Computed values

r²SCAN ΔSCF predicts that the nearest metal to an H on metal at an O vacancy holding two H (charge +2) in amorphous In-Ga-O with In:Ga = 1:1 (remark: not checked against measurements; a learned potential made the glass; some sites aren't minima in HSE06) has a scatter (1σ) of the core-level Ga 2p binding-energy shift (over 7 sites where that is Ga) of 0.28 eV.
HSE06 ΔSCF on r²SCAN geometries predicts that the nearest metal to an H on metal at an O vacancy holding one H (charge -1; with two electrons trapped on metals) in amorphous phase of In-Ga-Zn-O with 3:2:1 cation stoichiometry (remark: not checked against measurements; a learned potential made the glass; most sites may ionize in a larger cell; some sites include a lasting rearrangement of the glass; most sites are probably less stable than at charge +1) has a scatter (1σ) of the core-level Ga 2p binding-energy shift (over 15 sites where that is Ga) of 0.35 eV, a scatter (1σ) of the core-level In 3d binding-energy shift (over 12 sites where that is In) of 0.26 eV and a scatter (1σ) of the core-level Zn 2p binding-energy shift (over 4 sites where that is Zn) of 0.35 eV.
HSE06 ΔSCF on r²SCAN geometries gives the metal atom (of those within 4 Å) whose 1s level changes most at interstitial H (charge +1) in amorphous phase of In-Ga-Zn-O with 1:1:2 cation stoichiometry (remark: not checked against measurements; a learned potential made the glass; some sites include a lasting rearrangement of the glass) a scatter (1σ) of the core-level Ga 2p binding-energy shift (over 11 sites where that is Ga) of 0.21 eV, a scatter (1σ) of the core-level In 3d binding-energy shift (over 6 sites where that is In) of 0.25 eV and a scatter (1σ) of the core-level Zn 2p binding-energy shift (over 17 sites where that is Zn) of 0.30 eV.